- Ag2ZnF5 [Cmcm, no. 63], (001) surface, 10.6 Å slab: r²SCAN+D3(BJ) work function 7.1 eV
- zircon LuVO4, Yb(Lu) defect, 1 of 6 replaced: r²SCAN (remark: doubtful) substitution energy 1.3 eV
- CaCu4Zn2, (101) film, about 8 Å thick (on the ordered crystal's own axes), with Au for the outermost Cu: r²SCAN (remark: doubtful) density of states within about 0.2 eV of the Fermi level 0.308 states/eV per atom
- Ca2OsInO6 [P2_1/c, no. 14], neutral V(Ca) defect, relative to the pure elements, supercell of 40 atoms: r²SCAN (remark: not the ground state; doubtful) defect formation energy 7.1 eV
- PuNi3 [R-3m], Au substituting for Ni (site 1 of 3), 11.1% Au: PBEsol lattice constant a 4.946 Å, lattice constant c 24.19 Å, mean distance from the doped site to its 7 nearest neighbours 2.531 Å, change in volume per atom 5.540 %
- H2CuFe2As2O10 [P-1, no. 2], neutral V(O) defect (next to 1 As and 1 Fe), relative to the pure elements, supercell of 34 atoms: PBEsol (remark: not the ground state; doubtful) defect formation energy 2.2 eV
- Rb3OI [P6_3/mmc, no. 194]: HSE06 calculated widest gap near the Fermi level 2.059 eV, calculated gap between filled and empty levels 2.059 eV
- Cr2CuAgSbS6 [C2]: LDA (remark: doubtful: it includes the strain energy of another functional's geometry) energy of mixing from Cr2Ag2SbS6 and Cr2Cu2SbS6 in the C2/m structure 7.260 meV/atom
- HfZrCN [P3m1, no. 156]: LAK density of states within about 0.4 eV of the Fermi level 0.234 states/eV per atom
- Li2MnTeO6 [C2, no. 5], neutral H(i) defect, relative to the pure elements, supercell of 30 atoms: PBEsol defect formation energy -0.2 eV
- Fe3PtNi2 [Pmma, no. 51], (100) surface, 5.5 Å slab: BEEF-vdW density of states within about 0.2 eV of the Fermi level 0.996 states/eV per atom, spin polarisation near the Fermi level -60.84 %, largest spin moment on one atom 3.065 μB
- V10Co [C2/m, no. 12], (110) surface, 7.7 Å slab: HSE06 density of states within about 0.2 eV of the Fermi level 0.607 states/eV per atom
- PtPdSe2S2 [C2/m, no. 12]: LDA (remark: doubtful: it includes the strain energy of another functional's geometry) energy of mixing from PtPdS4 and PtPdSe4 in the C2/m structure -2.746 meV/atom
- AgCdInS3 [Cm, no. 8]: r²SCAN energy of formation -0.7 eV per atom
- CaScHf2N4 [Imma, no. 74], neutral V(Hf) defect (site 2 of 2), 32-atom supercell: HSE12s density of states within about 0.4 eV of the Fermi level 0.019 states/eV per atom
- ordered Hg0.2Zn0.8Se0.4Te0.6 [R3m, no. 160], (11-20) surface, 4.2 Å slab: HISS calculated band gap 3.2 eV
- Rh5Cu [C2/m, no. 12], (100) surface, 11.9 Å slab: r²SCAN density of states within about 0.2 eV of the Fermi level 1.584 states/eV per atom
- ordered Mg2.5Zn6.5Pt10Sn [I4, no. 79], closely spaced dopants: r²SCAN+D3(BJ)-ATM density of states within about 0.4 eV of the Fermi level 0.214 states/eV per atom
- monoclinic CaGe2O5, P(O) defect (site 1 of 3), 1 of 20 replaced: r²SCAN+rVV10 net spin moment of the cell 1 μB, largest spin moment on one atom 0.456 μB
- RuRhNi2 [I-4m2, no. 119], (100) surface, 7.2 Å slab: mTASK work function 4.5 eV
- Ba3Ag2 [R-3, no. 148], La(Ba) defect (14-fold site), 1 of 18 replaced: r²SCAN+SOC density of states within about 0.4 eV of the Fermi level 1.006 states/eV per atom
- TaV2W2Si10 [I4/mmm, no. 139]: rev-vdW-DF2 density of states within about 0.4 eV of the Fermi level 0.286 states/eV per atom
- BaCaBiBr [R-3m], (10-11) surface, 13.5 Å film: optB88-vdW electron affinity 2.3 eV
- Mn2FeAs [F-43m, no. 216], neutral V(Mn) defect (next to 4 As and 4 Mn), relative to the pure elements, supercell of 32 atoms: r²SCAN (remark: doubtful: the cells may be in different spin or electronic states, so their differences needn't come from the stated change) defect formation energy -3.6 eV